* Y2AgSi (Amm2): DFT-r2SCAN density of states within about 0.2 eV of the Fermi energy 0.627 states/eV per atom, Fermi velocity averaged over the Fermi surface 2.838 10⁵ m/s, direction-averaged Drude plasma frequency 2.556 eV, direction-averaged ρλ 29.22 10⁻¹⁶ Ω m²